DFT results

| Compound | Symmetry | Case | Functional | Remark | Result | experiment |
|---|---|---|---|---|---|---|
| ordered Si₀.₇₅Ge₀.₂₅ | P4̄m2 | - | WC | - | volume 20.7 Å³ per atom | - |
| PdNiGeSi | P21/m | (010) surface, 3.4 Å film | r²SCAN | - | work function 4.73 eV | - |
| SrAl₄ | I4/mmm | germanium-on-aluminum substitution (4-fold site), substitution level 1/20 | PBE | doubtful: it includes the strain energy of another functional's geometry | substitution energy -0.01 eV | - |
| NiIBr | R3m | sheet, 1 layer | rev-vdW-DF2 | doubtful | ionization energy 5.18 eV | - |
| AuAg3 | P63/mmc | (0001) surface, 11.8 Å film | LDA | - | work function 5.08 eV | - |
| HfSTe | - | bismuth-on-tellurium substitution in a sheet, substitution level 1/12 | PBE | doubtful | work function 4.83 eV | - |
| wurtzite InP | P63mc | (10-10) surface, 14.3 Å film | LDA | - | electron affinity 4.38 eV | InP (F-43m): electron affinity = 4.35 eV |
| MoAsI | P6₃mc | neutral antisite molybdenum on the iodine sublattice, cell size N_atoms = 24 | rev-vdW-DF2 | - | calculated gap between filled and empty levels 0.000 eV | - |
| tetragonal WSi₂(001) surface | I4/mmm | 7.9-Å-thick slab | PET-OMat-S (machine-learned potential) | - | surface energy 2.27 J/m² | - |
| Y3Pd4 | R-3 | Ni substituting for Pd (site 2 of 3), 1 in 16 | PBEsol | - | density of states within about 0.4 eV of the Fermi level 0.517 states/eV per atom | - |
| NbW4 | I4/mmm | (110) surface, 6.7 Å film | r²SCAN | - | surface energy 3.41 J/m² | - |
| AlB2-type VB₂(112̄0) surface | P6/mmm | 4.5-Å-thick slab | PBE | - | work function 5.37 eV | VB2 (P6/mmm): work function = 3.88 eV (probably effective work function, thermionic emission) |
| ordered In₀.₅Al₁.₅O₃ | R3 | tin-on-aluminum substitution (site 1 of 3), substitution level 1/12 | MACE-MPA-0+D3(BJ) (machine-learned potential) | - | substitution energy 4.95 eV | - |
| ordered Si₀.₅Ge₀.₅ | Pm | gallium-on-silicon substitution (site 3 of 6), substitution level 1/12 | PBE | - | lattice constant a 6.880 Å; lattice constant b 3.977 Å; lattice constant c 9.782 Å; mean distance from the doped site to its 4 nearest neighbours 2.435 Å; change in volume per atom 0.996 % | - |
| ordered W₀.₅Mo₀.₅Si₂(100) surface | C2/m | 3.9-Å-thick slab | PBEsol | - | surface energy 2.63 J/m² | - |
| Ta2W2O11 | R-3m | - | PBE+D3(BJ) | - | elastic constant C44 17.43 GPa; highest zone-centre vibration of the computed cell 1043 cm⁻¹; Poisson's ratio (Hill average) 0.287 | - |